Simulation summary

- α-cristobalite SiO₂ (101) with silanol number αOH = 4.9 nm⁻² (single silanols), C atom (in C3H7O2V; bonded to H, O and 2 C) of the adsorbed product of the step O-VO(OiPr)2* + H → O-VO(OiPr)* + iPrOH (earlier: VO(OiPr)3 binds at O-H and loses OiPr as iPrOH), coverage 0.61 per nm²: r2SCAN ΔSCF on r2SCAN+rVV10 geometries (remark: its lab check passed, but had no case like this; the product may have lower forms) BE(C 1s) relative to E_vac of the surface prior to adsorption (single-line experimental calibration) 291.52 eV
- amorphous Al₂O₃ surface with OH at an areal density of 7.2 nm⁻², C atom (bonded to 3 H and C; one of 3 alike) of intact adsorbed (3-aminopropyl)triethoxysilane, coverage 0.45 per nm²: PBEsol ΔSCF on r2SCAN+rVV10 geometries (remark: its lab check passed, but had no case like this; one small patch, and a learned potential made the glass; the surface is metastable, as it has a lower form) BE(C 1s) relative to E_vac of the surface prior to adsorption (single-line experimental calibration) 290.31 eV
- clean TiN(100) surface, C atom (bonded to 3 H and N) of intact adsorbed MeNH2, coverage 0.86 per nm²: r2SCAN ΔSCF on r2SCAN+rVV10 geometries (remark: its lab check passed, but had no case like this) C 1s BE (vs. EF, one-point calibration to experiment) 287.29 eV
- hydroxylated w-ZnO(10-10), 3.0 OH_t + 3.0 OH_b + 3.0 H₂O per nm², C atom (in C4H10AlO; bonded to H, O and 2 C) of the adsorbed product of the step O-H* + AlMe2(OiPr) → O-AlMe(OiPr)* + CH4, coverage 0.75 per nm²: PBEsol ΔSCF on r2SCAN+rVV10 geometries (remark: its lab check passed, but had no case like this; the product may have lower forms) BE(C 1s) relative to E_vac of the surface prior to adsorption (single-line experimental calibration) 290.89 eV